DFT results

[TPSS] In2NP (P-4m2), on the lattice of In2NAs: theoretical band gap E_g = 0.0 eV